compound, symmetry, theory, polycrystalline longitudinal sound velocity [km s⁻¹], S-wave velocity of the polycrystalline material [km s⁻¹], Debye temperature ΘD from the average sound velocity [K], expt.
cubic BAs, F-43m, LDA, 7.761, 5.018, 693.1, Debye temperature 800 K (zincblende)
spinel zinc indate, "Fd-3m, no. 227", PBE, 5.750, 3.008, 423.3, -
normal spinel magnesium orthostannate, -, rigid-ion Morse (force field), 6.723, 3.220, 476.2, "longitudinal speed of sound 6.83 km/s (spinel, polycrystal), transverse speed of sound 3.91 km/s (spinel, polycrystal)"
zinc-blende aluminum phosphide, "F-43m, no. 216", revPBE+D3, 7.994, 4.471, 541.1, Debye temperature 687 K (300 K)
zinc-blende cadmium selenide, "F-43m, no. 216", bond-order (force field), 3.662, 1.793, 198.4, "CdSe (P63mc): longitudinal speed of sound 3.57 km/s (single crystal, low temperature, resonant Brillouin scattering), transverse speed of sound 1.54 km/s (300 K), Debye temperature 181 K"
Hg3BiSbS2Cl8, "Cm, no. 8", rVV10, 2.887, 1.408, 156.5, -
germanium, -, PET-OMat-S (machine-learned potential), 4.710, 2.890, 329.3, "longitudinal speed of sound 5.18 km/s (293 K), transverse speed of sound 3.1 km/s (293 K), Debye temperature 362 K"
Hg2CuTi-type Cr2CoAl, -, MACE-MPA-0 (machine-learned potential), 6.173, 3.532, 511.7, -